Computed values

## Zr5NbB3C2 in C2/m
MACE-MPA-0 (machine-learned potential) results
bulk modulus: 181 GPa

## CuGaGe in F-43m, (110)-oriented surface, 10.2 Å thick layer
PBEsol+D3 results
N(E) within ~0.2 eV of E_F: 0.413 states/eV per atom

## Sr2CoMoO6 in I4/m
LDA results
N(E) within ~0.4 eV of E_F: 0.332 states/eV per atom
spin polarisation near the Fermi level: -81.15 %
maximum atom-resolved spin moment: 2.511 μB

## TaCoAl5 in P4/mmm, neutral Ta vacancy, 28-atom cell
WC results
N(E) within ~0.4 eV of E_F: 0.400 states/eV per atom

## wurtzite-stannite Cu2HgSiS4
PBEsol results
formation energy from the elements: -0.44 eV atom⁻¹

## Ag2GeSbS4 in Pmn21
PET-OMAD-S (machine-learned potential) results
lowest Γ-point phonon frequency excluding acoustic modes (imaginary reported as negative): 36.06 cm⁻¹

## CoTeI in Pmmn, ultrathin sheet, 2-layer
rVV10 results
N(E) within ~0.2 eV of E_F: 0.494 states/eV per atom

## ScTiCo2 in Fm-3m, (110) surface, 4.3 Å film
optPBE-vdW results
work function φ: 3.77 eV

## Fe2CoNi3 in Cmmm, (100)-oriented surface, 6.9 Å thick layer
r2SCAN results
N(E) within ~0.2 eV of E_F: 0.730 states/eV per atom
maximum atom-resolved spin moment: 3.252 μB

## AgCuF6 in R-3, Zn substituting for Cu, 1 in 4
r2SCAN results
remark: doubtful: two programs disagree under PBEsol
substitutional energy: -1.03 eV

## LuCoH3 in Cmcm
r2SCAN results
lattice parameter a: 3.543 Å
b-axis lattice constant: 10.79 Å
unit-cell edge length c: 4.421 Å

## Hf3Co2Zn3 in P-62m, (10-10) surface, 5.8 Å film
HSE06 results
work function φ: 3.76 eV